Simulation summary

Task: estimate the GGA-PBEsol result for V₁₁Co [Immm, no. 71] (remark: without LO-TO splitting).
Answer: top zone-centre optical mode 306 cm-1

Task: estimate the r²SCAN result for NbRu₃Co₂Al₄ [P4mm, no. 99] (remark: without LO-TO splitting).
Answer: top zone-centre optical mode 400 cm-1

Q: What does MACE-MPA-0 (machine-learned potential) give for Zn₃Se₂Te [I4̄m2, no. 119] (remark: without LO-TO splitting)?
A: The top zone-centre optical mode is 205 cm-1.

Task: estimate the PET-OMat-S (machine-learned potential) result for Ti4SnC2Se [P-6m2] (remark: without LO-TO splitting).
Answer: top zone-centre optical mode 589 cm-1

Task: estimate the GGA-PBEsol result for ordered Hf₁.₅Zr₀.₅Rh [P4/mmm, no. 123] (remark: without LO-TO splitting).
Answer: top zone-centre optical mode 190 cm-1

Q: What does SevenNet-l3i5+D3(BJ) (machine-learned potential) give for Sn3S4Se2 [C2/m] (remark: without LO-TO splitting)?
A: The top zone-centre optical mode is 311 cm-1.

Q: What does GGA-PBEsol give for Sc₂PdAg [Fm3̄m, no. 225] (remark: without LO-TO splitting)?
A: The top zone-centre optical mode is 228 cm-1.

Task: estimate the PET-OMat-S (machine-learned potential) result for SrRhAs [P6₃/mmc, no. 194] (remark: without LO-TO splitting).
Answer: top zone-centre optical mode 244 cm-1

Q: What does PET-OMAD-S (machine-learned potential) give for LaScZn₂ [P4/mmm, no. 123] (remark: without LO-TO splitting)?
A: The top zone-centre optical mode is 193 cm-1.

Task: estimate the MACE-MPA-0 (machine-learned potential) result for NbNi₂ [I4/mmm, no. 139] (remark: without LO-TO splitting).
Answer: top zone-centre optical mode 231 cm-1

Task: estimate the GGA-PBEsol result for ZnReF₆ [R3̄, no. 148] (remark: without LO-TO splitting).
Answer: top zone-centre optical mode 645 cm-1

Q: What does MACE-MPA-0 (machine-learned potential) give for MnCo5Ga6 [Immm] (remark: without LO-TO splitting)?
A: The top zone-centre optical mode is 258 cm-1.

Task: estimate the MACE-MPA-0 (machine-learned potential) result for Y6As5Bi [C2/m] (remark: without LO-TO splitting).
Answer: top zone-centre optical mode 196 cm-1

Q: What does PET-MAD-S 1.6 (machine-learned potential) give for MgHgTe2 [P3m1] (remark: without LO-TO splitting)?
A: The top zone-centre optical mode is 248 cm-1.

Q: What does PET-OMat-S (machine-learned potential) give for MgRh₂Zn₂ [P4/mbm, no. 127] (remark: without LO-TO splitting)?
A: The top zone-centre optical mode is 276 cm-1.

Task: estimate the PET-OMat-S (machine-learned potential) result for GaGe2Bi [I-42d] (remark: without LO-TO splitting).
Answer: top zone-centre optical mode 246 cm-1

Task: estimate the GGA-PBEsol result for CaAuBi₂ [P4/nmm, no. 129] (remark: without LO-TO splitting).
Answer: top zone-centre optical mode 171 cm-1

Task: estimate the SevenNet-l3i5 (machine-learned potential) result for V₄AlC₂P [P6̄m2, no. 187] (remark: without LO-TO splitting).
Answer: top zone-centre optical mode 578 cm-1

Task: estimate the MACE-MPA-0 (machine-learned potential) result for Fe₂Al₃ [I4/mmm, no. 139] (remark: without LO-TO splitting).
Answer: top zone-centre optical mode 365 cm-1

Q: What does PET-MAD-S 1.6 (machine-learned potential) give for YPd2Si [P63/mmc] (remark: without LO-TO splitting)?
A: The top zone-centre optical mode is 294 cm-1.

Task: estimate the MACE-MPA-0 (machine-learned potential) result for CsPbCl₂Br [P4/mbm, no. 127] (remark: without LO-TO splitting).
Answer: top zone-centre optical mode 264 cm-1

Q: What does MACE-MPA-0 (machine-learned potential) give for ZnTiO₃ [Cmc2₁, no. 36] (remark: without LO-TO splitting)?
A: The top zone-centre optical mode is 743 cm-1.

Q: What does MACE-MPA-0 (machine-learned potential) give for Sc₃MnNi₂ [P4/mmm, no. 123] (remark: without LO-TO splitting)?
A: The top zone-centre optical mode is 198 cm-1.

Task: estimate the PET-OMat-S (machine-learned potential) result for Cr₄N [Fdd2, no. 43] (remark: without LO-TO splitting).
Answer: top zone-centre optical mode 695 cm-1

Q: What does MACE-MPA-0 (machine-learned potential) give for Hf₃Mo₂Pd [Cmmm, no. 65] (remark: without LO-TO splitting)?
A: The top zone-centre optical mode is 152 cm-1.

Task: estimate the PET-OMat-S (machine-learned potential) result for SrLaTeSe [R3m, no. 160] (remark: without LO-TO splitting).
Answer: top zone-centre optical mode 151 cm-1

Task: estimate the PET-OMAD-S (machine-learned potential) result for Pt2Pd8Bi [C2/m] (remark: without LO-TO splitting).
Answer: top zone-centre optical mode 194 cm-1

Q: What does PET-MAD-S 1.6 (machine-learned potential) give for AgCu2Sn4 [R-3m] (remark: without LO-TO splitting)?
A: The top zone-centre optical mode is 168 cm-1.

Q: What does GGA-PBEsol give for Pt₂Ni₃B₂ [C2/m, no. 12] (remark: without LO-TO splitting)?
A: The top zone-centre optical mode is 549 cm-1.

Q: What does PET-OMAD-S+D3(BJ) (machine-learned potential) give for InGa2Te3 [C2/m] (remark: without LO-TO splitting)?
A: The top zone-centre optical mode is 259 cm-1.

Q: What does MACE-MPA-0 (machine-learned potential) give for IrRh₂Co₄ [C2/m, no. 12] (remark: without LO-TO splitting)?
A: The top zone-centre optical mode is 221 cm-1.

Q: What does PET-OMAD-S (machine-learned potential) give for SrLa2Cu6 [P6/mmm] (remark: doubtful: it relaxed to a cell whose proportions differ from the given one's by over 8%; without LO-TO splitting)?
A: The top zone-centre optical mode is 179 cm-1.